Calculated properties

methyl-terminated amorphous SiO₂ with residual OH (2.8 Si-CH₃ and 1.4 OH per nm²), a model of SiOCH, reaction OH* + pyrrole → NC4H4* + H2O, 1.45 nm² supercell, gas pressure 10 Pa by transition-state theory on rev-vdW-DF2//r²SCAN+rVV10 (remark: not checked against measurements; one patch of a glass that a learned potential made; the slab may have a lower form) => EA (Arrhenius) for volatile product desorption at 250 °C 0.22 eV, base-10 logarithm of the product desorption rate constant in s⁻¹ at 250 °C 12.5
amorphous HfO₂ with 6.7 OH/nm², reaction [C6H13S]* + HfCl4 → Cl* + [C6H13S]HfCl3 at a full inhibitor layer of hexanethiol (bound by HexSH + OH* → C6H13S* + H2O; 4.2 per nm²), 1.19 nm² supercell, gas pressure 10 Pa by transition-state theory on HSE06-D3(BJ)//r²SCAN+rVV10 (remark: not checked against measurements; in the adsorbed product the ligand only bridges to the surface; one patch of a glass that a learned potential made; other bonds change too; the separated products may be too high; with estimated vibrations) => EA (Arrhenius) for volatile product desorption at 250 °C 1.18 eV, base-10 logarithm of the product desorption rate constant in s⁻¹ at 250 °C 9.1
amorphous Si₃N₄ with 4.3×10¹⁴ cm⁻² NH₂ and 4.3×10¹⁴ cm⁻² NH, reaction NH2* + MeSO3H → O3SMe* + NH3 (MeSO3H = methanesulfonic acid), 1.16 nm² supercell, gas pressure 10 Pa by transition-state theory on r²SCAN+rVV10 (remark: not checked against measurements; its edge-sharing tetrahedra may be unusually reactive; one patch of a glass that a learned potential made; the slab has a lower form) => EA (Arrhenius) for volatile product desorption at 250 °C 0.24 eV, log₁₀ of the Arrhenius prefactor for desorption of the gaseous reaction product, in s⁻¹, at 250 °C 14.5, base-10 logarithm of the product desorption rate constant in s⁻¹ at 250 °C 12.3
O-bound tris(dimethylamido)molybdenum fragment from the reaction of Mo(NMe2)4 with surface O-H (byproduct HNMe2) on amorphous Al₂O₃ having 7.2 OH per nm², reaction Mo(NMe2)3* + H2 → MoH(NMe2)2* + HNMe2, 1.11 nm² supercell, gas pressure 10 Pa by transition-state theory on ωB97M-V//r²SCAN+rVV10 (remark: not checked against measurements; one patch of a glass that a learned potential made; the path was followed in a higher electronic state; the precursor's own reaction is doubtful; the slab has a lower form) => EA (Arrhenius) for volatile product desorption at 250 °C 1.45 eV, base-10 logarithm of the product desorption rate constant in s⁻¹ at 250 °C 4.4